Calculated properties

DFT-HSE06 predicts that HgGe2Si2O7 (P-1, #2) has an electronic permittivity of 2.88, a lowest optical vibration at Γ of 48 cm⁻¹ and a highest vibration at Γ, with the longitudinal shift of 1210 cm⁻¹.